Within DFT (PBE), AlGa3AsP3 [R3m, No. 160] is found to have a hole effective mass (harmonic mean over directions) of 0.203 m0.